First-principles data

Within r²SCAN+U with independent particles and r²SCAN+U's gap, where absorption reaches 1 per μm, Ti₂O₃ in Immm (remark: 0.52 eV above the gap) is found to have an absorption onset (α = 1 μm⁻¹) of 1.24 eV.

Within r²SCAN+U with independent particles and r²SCAN+U's gap, where absorption reaches 1 per μm, Ti₄O₇ in P1 (gap: own, wavelength: 589, thickness: 30) (remark: by direct transitions alone, 0.05 eV above the indirect gap) is found to have an absorption onset (α = 1 μm⁻¹) of 0.66 eV.